substitutional N at the O site in low-density amorphous InGaZnO$_{4}$ (ρ = 4.75 g/cm³), at an O site originally bonded to Ga at 1.82 Å, In at 2.07 Å, In at 2.17 Å
functional: HSE06
remark: a learned potential made the glass; not checked against measurements, and a related check on crystals missed; a single hole may be bound too weakly; one site in one model
transition level below conduction band (+1/0): 1.66 eV
transition level below conduction band (0/-1): 0.42 eV
transition level above valence band (+1/0): 1.06 eV
transition level above valence band (0/-1): 2.29 eV